Computed values

When an O atom (bonded to 1 In and 2 Ga; 3.89 Å from the defect) at interstitial H (charge -1; as a hydroxyl; nearest metals Ga at 2.5 Å, In at 2.7 Å, Ga at 3.1 Å, In at 3.2 Å and Ga at 3.2 Å) in non-crystalline In-Ga oxide of metal composition In:Ga = 1:2 is calculated with HSE06 on r²SCAN geometries (remark: such values missed their lab check; a learned potential made the glass; the structure isn't a minimum in HSE06; metals trap two of the electrons, and in HSE06 such forms are almost never as stable as charge +1; includes a lasting rearrangement of the glass), the quadrupole coupling C_Q of ¹⁷O is 3.18 MHz.

When an O atom (bonded to 2 In and 2 Ga; 3.39 Å from the defect) at an O vacancy with one H 3.3 Å away (charge -1; as H on metal; the missing O was bonded to 1 In and 2 Ga; the metals nearest to the vacant site are In at 1.5 Å, Ga at 1.7 Å, Ga at 2.7 Å, Ga at 3.5 Å and In at 3.7 Å) in non-crystalline In-Ga oxide of metal composition In:Ga = 1:1 is calculated with HSE06 on r²SCAN geometries (remark: such values missed their lab check; a learned potential made the glass; metals trap two of the electrons, and in HSE06 such forms are almost never as stable as charge +1), the quadrupole coupling C_Q of ¹⁷O is 3.50 MHz.

When an O atom (bonded to 2 In and 1 Ga at 1.82 to 2.17 Å) in non-crystalline In-Ga oxide of metal composition In:Ga = 2:1 (pristine, quenched model 3) is calculated with r²SCAN with semicore states (remark: such values missed their lab check; a learned potential made the glass), the quadrupole coupling C_Q of ¹⁷O is 4.52 MHz.

When an O atom (bonded to 1 In, 1 Ga and 2 Zn at 1.88 to 2.23 Å) in non-crystalline In–Ga–Zn oxide with [In]:[Ga]:[Zn] = 5:1:6 (pristine, quenched model 5) is calculated with r²SCAN with semicore states (remark: such values missed their lab check; a learned potential made the glass), the quadrupole coupling C_Q of ¹⁷O is 1.78 MHz.

We ran DFT-r2SCAN on an O atom (neighbours Ga at 1.85 Å (which has 4 O), Ga at 1.87 Å (5 O), Zn at 1.98 Å (4 O); 3.85 Å from the defect) at interstitial H (charge -1; as H on metal; nearest metals Ga at 1.6 Å, Ga at 2.0 Å, Ga at 2.5 Å, Ga at 3.1 Å and Zn at 3.4 Å) in non-crystalline Ga-Zn oxide of metal composition Ga:Zn = 2:1 (remark: such values missed their lab check; a learned potential made the glass; usually not the lowest form at this charge) and found that its quadrupole coupling C_Q of ¹⁷O is 2.74 MHz and its field-gradient asymmetry η is 0.80.

We ran HSE06 on r²SCAN geometries on an O atom (bonded to 3 In and 1 Zn; 3.60 Å from the defect) at interstitial H (charge -1; as a hydroxyl; nearest metals Zn at 2.4 Å, Zn at 2.7 Å, Zn at 2.7 Å, In at 2.8 Å and In at 2.9 Å) in amorphous In-Zn oxide (In:Zn = 2:1) (remark: such values missed their lab check; a learned potential made the glass; it may ionize in a larger cell; metals trap two of the electrons, and in HSE06 such forms are almost never as stable as charge +1; includes a lasting rearrangement of the glass; the sign means little, as η is near 1) and found that its quadrupole coupling C_Q of ¹⁷O is 2.21 MHz.

When an O atom (of a hydroxyl; neighbours Zn at 1.98 Å (which has 3 O), Zn at 2.01 Å (5 O), Zn at 2.08 Å (4 O); H at 0.996 Å; 1.0 Å from the defect) at interstitial H (charge -1; as a hydroxyl; nearest metals Zn at 2.4 Å, Zn at 2.4 Å, Zn at 2.4 Å, Zn at 2.6 Å and Zn at 2.7 Å) in non-crystalline In-Zn oxide of metal composition In:Zn = 1:5 is calculated with HSE06 on r²SCAN geometries (remark: such values missed their lab check; a learned potential made the glass; metals trap two of the electrons, and in HSE06 such forms are almost never as stable as charge +1; includes a lasting rearrangement of the glass), the quadrupole coupling C_Q of ¹⁷O is -4.15 MHz and the field-gradient asymmetry η is 0.68.

When an O atom (bonded to 3 Ga at 1.82 to 2.00 Å) in non-crystalline Ga-Zn oxide of metal composition Ga:Zn = 5:1 (pristine, quenched model 3) is calculated with LAK on r²SCAN geometries (remark: such values missed their lab check; a learned potential made the glass), the quadrupole coupling C_Q of ¹⁷O is 3.30 MHz.